Simulation summary

cuprite-type silver(I) oxide, (111) slab, film 8.1 angstroms in thickness by BLYP => electron affinity 4.23 eV
tetragonal diiron arsenide, (100) slab, film 9.2 angstroms in thickness by DFT-LDA => density of states within about 0.2 eV of the Fermi level 1.021 states/eV per atom, spin polarisation near the Fermi level -49.28 %, largest spin moment on one atom 2.655 μB